First-principles data

Ba5Ru2O9(O2) in C2/c, (110) surface, ending in Ba (out of Ba3Ru2) over O, half a plane of O, 2 O, Ba2Ru2 (out of Ba3Ru2) and 2 O
functional: r²SCAN
surface formation energy: 0.78 J m⁻²